Computed values

Q: What does r2SCAN+rVV10 with HSE06 band edges give for V(Ti) in TiS₃ (space group P2₁/m, No. 11) (growth conditions most conducive to defect formation)?
A: The formation energy with Fermi level at valence band top (charge -1) is 3.08 eV and the formation energy with Fermi level at valence band top (charge -2) is 3.80 eV.